First-principles data

monoclinic MnInBrCl₂ (P2₁/m) by r2SCAN+U+rVV10 => largest spin moment within a sphere 4.36 μB
triclinic NiTeSe₂ (P1) by r2SCAN => largest spin moment within a sphere 0.71 μB
rhombohedral CsCeTe₂ (R3̄m) by r2SCAN+rVV10 => largest spin moment within a sphere 1.05 μB
tetragonal TiTa₂O₆ (P4₂/mnm) by r2SCAN+U => largest spin moment within a sphere 1.15 μB, best other order less best altermagnet -21 meV per magnetic atom
tetragonal Mg₂RhPt₉ (P4/mmm) by r2SCAN => largest spin moment within a sphere 0.99 μB
MgMn2Pt9 (P4/mmm) by r2SCAN => largest spin moment within a sphere 4.05 μB
beta-Ni2As2O7 (C2/m) by r2SCAN+U => largest spin moment within a sphere 1.73 μB
tetragonal CrPd₉Sn₂ (P4/mmm) by r2SCAN => largest spin moment within a sphere 3.39 μB
hexagonal CaLaCo₄Si₂ (P6̄m2) by r2SCAN => largest spin moment within a sphere 1.66 μB, best other order less best altermagnet -5.8 meV per magnetic atom
orthorhombic CoGa₂O₄ (cobalt gallate) (Imma) by r2SCAN+U => largest spin moment within a sphere 2.59 μB, best other order less best altermagnet -5.4 meV per magnetic atom
NpGe3 (Pm-3m) by r2SCAN => largest spin moment within a sphere 3.36 μB
tetragonal CrRuIr₆ (P4/mmm) by r2SCAN => largest spin moment within a sphere 2.48 μB
monoclinic NaMn₂InCl₆ (C2/c) by r2SCAN+U+rVV10 => largest spin moment within a sphere 4.39 μB, best other order less best altermagnet -2.8 meV per magnetic atom
monoclinic Rb₂Hg(HF₂)F₄ (C2/m) by r2SCAN => largest spin moment within a sphere 0.33 μB
monoclinic Hf₄MnNiP₂ (Pm) by r2SCAN => largest spin moment within a sphere 2.58 μB
Mg2CrTa2O8 (P-1) by r2SCAN+U => largest spin moment within a sphere 3.07 μB
orthorhombic Hf₁₁Co₄Al₉ (Cmmm) by r2SCAN => largest spin moment within a sphere 0.86 μB, mean spin splitting in the top 1 eV of filled states 0.027 eV, mean spin splitting in the bottom 1 eV of empty states 0.033 eV, best other order less best altermagnet 2.4 meV per magnetic atom
trigonal EuMn₂P₂ (P3̄m1) by r2SCAN => largest spin moment within a sphere 6.69 μB
Tl2CaNpS4 (P2/m) by r2SCAN+rVV10 => largest spin moment within a sphere 2.94 μB
monoclinic CaMnP₄O₁₂ (C2/c) by r2SCAN+U => largest spin moment within a sphere 4.25 μB, mean spin splitting in the top 1 eV of filled states 0.003 eV, mean spin splitting in the bottom 1 eV of empty states 0.013 eV
tetragonal TiVCu₄In₂ (P4/mmm) by r2SCAN => largest spin moment within a sphere 2.37 μB
trigonal V₂Fe₄Al₃ (P3̄m1) by r2SCAN => largest spin moment within a sphere 2.04 μB
UNi2As2 (P4/nmm) by r2SCAN => largest spin moment within a sphere 2.43 μB
cubic Cs₂NaFeF₆ (Fm3̄m) by r2SCAN+U => largest spin moment within a sphere 4.10 μB